Simulation summary

According to r2SCAN ΔSCF on r2SCAN+rVV10 geometries, a surface N atom (bonded to 2 H and Si, and to Cl of the adsorbate; level with the adsorbate-free surface's top heavy atom) beside intact adsorbed ClF3 on β-Si3N4(0001) (6.0 NH2/nm², 6.0 NH/nm²) (coverage 0.67 per nm²) (remark: its lab check passed, but had no case like this; at best metastable, as a reacted form is lower) has a N 1s core-electron binding energy (CEBE) from the adsorbate-free substrate's vacuum level on a scale anchored to one measured line of 403.51 eV, a N 1s binding energy shift relative to the substrate peak of 3.09 eV, an initial-state N 1s chemical shift referenced to the substrate signal of 2.90 eV and a final-state (screening) contribution to the N 1s binding energy shift from the substrate line of 0.19 eV.